| Compound | Symmetry | Case | Theory | Remark | Result |
|---|---|---|---|---|---|
| Ti3Ta3Si4 | Amm2 | - | HSE06 | - | electronic density of states near the Fermi level (within about 0.2 eV) 0.245 states/eV per atom |
| VWCN | P3m1 | -0.8% uniaxial strain along [1-100] | LDA | - | electronic density of states near the Fermi level (within about 0.2 eV) 0.551 states/eV per atom |
| tetragonal Mn₂FeNi₂CoAl₂ | P-4m2, No. 115 | on the lattice of Mn2FeIr2CoAl2 | r2SCAN | doubtful: the run may have ended in a false, metastable or unconverged electronic or spin state | electronic density of states near the Fermi level (within about 0.2 eV) 0.659 states/eV per atom; spin polarisation near the Fermi level -44.19 %; highest spin magnetic moment among all atomic sites 3.675 Bohr magnetons |
| blue gold (AuIn₂) | - | +1.5% uniaxial strain along [111], other dimensions held | r²SCAN+SOC | - | electronic density of states near the Fermi level (within about 0.2 eV) 0.335 states/eV per atom; average band velocity magnitude at E_F 11.42 10⁵ m/s; E(ε) − E(0) 1.217 meV per atom; uniaxial stress (+ tensile, − compressive) 1.387 GPa |